First-principles data

| compound | symmetry | functional | formation energy [eV/atom] |
|---|---|---|---|
| Mo<sub>2</sub>FeLiO<sub>8</sub> | #2 | r2SCAN+U | -1.97 |
| SrIBr | Pnma | optB86b-vdW | -2.01 |